Calculated properties

- TiSi3O8 (Immm): PBE0 (remark: doubtful: it includes the strain energy of another functional's geometry) enthalpy of mixing ΔH_mix from the P42/mnm end members TiO2 and SiO2 74.13 meV/atom